Calculated properties

Formula  Symmetry  System  Functional  Remark  Result
MgO  Fm-3m  Li on Mg's site next to Ti on Mg's site, charge +1, atom: Ti with 6 O at 1.93 to 2.06 Å, part of the defect  r²SCAN  -  ground-state Bader charge of Ti 2.27 e
TiN(111)/orthorhombic Hf0.5Zr0.5O2/TiN(111) stack  -  Ti atom (bonded to 3 N at 2.04 to 2.10 Å and 2 O at 2.12 to 2.19 Å; 3.8 Å from the defect's centre; in the electrode's outer plane that the polarization points towards) at Cl on O's site (1.6 Å into the orthorhombic Hf0.5Zr0.5O2 from the electrode's outer plane that the polarization points towards) in a stack  r²SCAN  one small model of the interface; includes a wider rearrangement of the stack; atoms move off their sites; the stack's own moments are left out  ground-state Bader charge of Ti 1.59 e
rutile TiO2  P42/mnm  vacancy of O next to interstitial H, charge +1, atom: Ti with 5 O at 1.87 to 1.94 Å and 1 H at 2.11 Å, 2.1 Å from the defect  r²SCAN  the H fills the vacancy  ground-state Bader charge of Ti 2.28 e; Δq_Bader(Ti) relative to the pristine bulk -0.06 e
clean (100)-oriented TiN surface  -  surface Ti atom (bonded to 5 N, and to C of the adsorbate; 0.1 Å below the adsorbate-free surface's top heavy atom; one of 4 alike) beside reacted CF (split into C (on N and Ti) and F (on Ti)), coverage 0.86 per nm²  r2SCAN on r2SCAN+rVV10 geometries  other products may be lower  ground-state Bader charge of Ti 1.81 e; Bader atomic charge q(Ti) in the core-hole final state, hole charge counted 1.44 e; CLS_max − CLS_min for Ti 2p3/2 over like atoms (initial state) 0.05 eV
(0001) face of hexagonal-phase La2O3 after hydroxylation, with OH at an areal density of 10.0 nm⁻²  -  Ti atom (in Cl3Ti; bonded to 3 Cl, and to 3 O of the surface) of the adsorbed product of the step O-H* + TiCl4 → O-TiCl3* + HCl, coverage 0.83 per nm²  r2SCAN on r2SCAN+rVV10 geometries  one of several forms of this termination; the surface is metastable, as it has a lower form; the product may have lower forms  ground-state Bader charge of Ti 2.19 e